DFT results

Compound, Space group, System, Method, Result
BaRuAuP, "P4/nmm, tetragonal", -, r2SCAN, P 3p orbital occupancy per atom 3.8; DOS-weighted average of E − E_F over occupied P 3p states -4.32 eV
SrCu2Se2, "P-3m1, trigonal", -, r2SCAN, heat of formation -1.0 eV atom⁻¹
V2Ni6Rh, "C2/m, monoclinic", -, r2SCAN, mean atomic volume 11 Å³ per atom
Li3Sc3ZrS8, "R-3m, rhombohedral", -, r2SCAN + spin-orbit coupling, valence-band Δ_SO 0.10 eV; spin-orbit-induced spin splitting in the valence band 0.00 meV; linear spin-splitting coefficient for holes 0.00 eV Å; conduction-band spin splitting 0.00 meV; conduction-band spin-splitting constant α 0.00 eV Å
Ti3Ir2Sn3, "P-62m, hexagonal", 193Ir Mössbauer effect, r2SCAN, δ(Ir) relative to metallic Ir 0.70 mm/s
Pu2H4Se, R-3m, -, r2SCAN shifted to the HSE06 gap, theoretical optical absorption onset relative to E_g 0.13 eV; optical absorption edge at 10 μm⁻¹ (direct transitions only) 2.59 eV; α_direct at λ = 589 nm 0.00 per μm; η_max of an ideal 0.5 μm thick solar cell (direct transitions only) 10.6 %
CsAcHgS3, "P21/m, monoclinic", -, r2SCAN+rVV10, Hg–S nearest-neighbor distance 2.47 Å; Ac–S nearest-neighbor distance 2.94 Å; Cs–S nearest-neighbor distance 3.56 Å
Gd2HgPb3, "Cmmm, orthorhombic", -, r2SCAN, modulus of the Gd atomic spin moment with SO coupling 7.21 μ_B
Ga4CO4, "Cmc21, orthorhombic", -, r2SCAN + spin-orbit coupling, spin-orbit-induced spin splitting in the valence band 0.00 meV; conduction-band spin splitting 0.00 meV
Sc6CP2Se3, C2/m, -, r2SCAN, ε_2^inter(3 eV) 8.9; ε_2^inter(5 eV) 9.9
YScMgCo, "P4mm, tetragonal", -, r2SCAN, optical absorption per unit volume of a small spherical particle in water between 400 and 700 nm 19 μm²/μm³; optical absorption per unit volume of a small spherical particle in water between 700 and 1350 nm 6.9 μm²/μm³
ThNiCd, "Cmcm, orthorhombic", -, r2SCAN, Cd 4d orbital occupancy per atom 9.9; DOS-weighted average of E − E_F over occupied Cd 4d states -9.18 eV